Calculated properties

GaAl6P7 [R3, #146], Ti_Al center (site 2 of 2), 1 in 12 by hybrid DFT (HSE06) (remark: doubtful) → computed max. energy gap near E_F 1.693 eV
BaCaPdAg [C2, #5] by DFT (r2SCAN) → volume per atom 29 Å³ per atom
GeSiC [Cm, #8], P_C center (site 1 of 2), 1 in 12 by hybrid DFT (HSE06) → average DOS within approximately ±0.4 eV of the Fermi level 0.103 states/eV per atom
ThSi2-type YSi2 [I41/amd, #141], Ag_Y center, 10% Ag by optB88-vdW → average DOS within approximately ±0.4 eV of the Fermi level 0.440 states/eV per atom
B20 PtAl, Ni_Pt center, 1 in 32 by hybrid DFT (HSE06) (remark: doubtful) → average DOS within approximately ±0.4 eV of the Fermi level 0.161 states/eV per atom
HgSb2(110) surface [I41/amd, #141], 4.1 Å film by DFT (PBEsol) → E_vac − E_VBM 4.2 eV
Na4GaI5(100) surface [C2/m, #12], 13.1 Å film by HISS → electron affinity 1.9 eV
Co2AlSi2 [P-3m1, #164], Zn_Co center, 1 in 12 by DFT (PBEsol) → substitution energy 2.1 eV
Ag4GeSb3Te8 [R-3m] by DFT (PBEsol) → elastic modulus C33 78.78 GPa, elastic modulus C44 31.25 GPa, isotropic Poisson ratio (VRH) 0.336
CsRb3Cd4O2Se4 [P1, #1] by SevenNet-0 (machine-learned potential) → polycrystalline shear modulus in the Voigt-Reuss-Hill approximation 9.71 GPa, Hill-averaged Young's modulus 25.06 GPa, maximum zone-centre vibrational frequency of the computational cell 476.6 cm⁻¹, mixing energy relative to Cs2Cd2OSe2 and Rb2Cd2OSe2 in the C2/m structure 1.591 meV atom⁻¹, isotropic Poisson ratio (VRH) 0.290, longitudinal acoustic velocity (polycrystalline average) 2.629 km s⁻¹
HfTaB4 [P6/mmm], V substituting for Hf, 1 in 4 by MACE-MPA-0 (machine-learned potential) → substitution energy 1.6 eV
Sr2Sn [Pnma], (001) surface, 10.0 Å film by SOGGA → E_vac − E_VBM 2.6 eV
EuPt4In [F-43m, #216], Ba_Eu center, 1 in 4 by hybrid DFT (HSE06) → average DOS within approximately ±0.4 eV of the Fermi level 0.388 states/eV per atom, spin polarization near E_F 24.57 %, total spin moment per cell 20.75 μ_B, max. atomic spin moment m_s 6.886 μ_B
BaVRuO6(11-20) surface [P312, #149], 5.1 Å film by hybrid DFT (HSE06) (remark: not the ground state) → electron affinity 4.1 eV
Ta7Mo5 [Cmmm, #65], Zr_Ta center (next to 8 Ta), 1 in 14 by DFT (r2SCAN) → a-axis length 6.527 Å, b 19.49 Å, lattice parameter c 3.219 Å, avg. dopant–NN distance (8 neighbors) 2.887 Å, volume change per atom 0.939 %
Ca2AlSi(010) surface [Amm2, #38], 19.9 Å film by PBEsol+D3 → computed energy band gap 0.0 eV